NbTi$_3$O$_8$ in P2/m, No. 10 / PBEsol (remark: doubtful) / average DOS within approximately ±0.4 eV of the Fermi level 0.314 states/eV per atom
Ge$_5$S$_3$Se$_7$ in Cm, No. 8 / PBE+D3(BJ) / average DOS within approximately ±0.4 eV of the Fermi level 0.235 states/eV per atom
Ba$_2$Ti$_2$Fe$_2$As$_4$O in I4/mmm, No. 139 / PBEsol / average DOS within approximately ±0.4 eV of the Fermi level 0.659 states/eV per atom
TiTa$_7$Al$_2$C$_6$ in P3m1, No. 156, (0001) in-plane biaxial strain of -1.5%, no out-of-plane cell relaxation / r²SCAN / average DOS within approximately ±0.4 eV of the Fermi level 0.241 states/eV per atom / energy difference ΔE with respect to the unstrained lattice 11.39 meV per atom / ⟨σ$_∥$⟩ (tension positive) -9.762 GPa